DFT results

DFT (r2SCAN) run on a-InGaZnO4, O atom (bonded to 1 In and 2 Ga; to 1 In, 2 Ga and 1 Zn without the defect; 2.75 Å from the defect) at an O vacancy holding one H (charge +1; as H on metal; the missing O was bonded to 1 In, 1 Ga and 1 Zn; nearest metals Zn at 1.9 Å, Ga at 2.0 Å, In at 2.2 Å, Ga at 2.6 Å and Ga at 2.9 Å) (remark: such values missed their lab check; a learned potential made the glass) finished: nuclear quadrupole coupling constant C_Q of ¹⁷O = 4.79 MHz, quadrupole asymmetry parameter η = 0.56